Simulation summary

compound & space group & case & functional & remark & result \\
\hline
V3SnO8 & P2, monoclinic & - & PBEsol & - & density of states within about 0.4 eV of the Fermi level 0.438 states/eV per atom; spin polarisation near the Fermi level 87.81 %; largest spin moment on one atom 0.943 μB \\
Sn2SiGeS4Se4 & P1, triclinic & - & LDA & doubtful: the gap is so narrow that the bands may be inverted & mean electron mass 0.52 electron masses \\
NaAlI4 & I-4, tetragonal & gallium substitutional on aluminum, 1 in every 8 substituted & mBEEF & doubtful: it includes the strain energy of another functional's geometry & substitution energy 1.00 eV \\
delta-Al3Ni2 & P-3m1, trigonal & molybdenum substitutional on aluminum (6-fold site), 1 in every 18 substituted & r²SCAN+rVV10 & doubtful & substitution energy 2.93 eV \\